First-principles data

1. BaFe2Ga9 [P6/mmm]: DFT (r2SCAN) (remark: With all its spins parallel, the crystal lies 96 meV per spin above this order in r2SCAN, which is far more than in the model. So its spins don't follow the model, and none of these values can be relied on) average on-site plus induced spin moment μ_s per Fe 1.01 μB
2. triclinic GdPSe₂S₂ [#2]: r2SCAN+rVV10 cell volume per atom 25.2 Å3/atom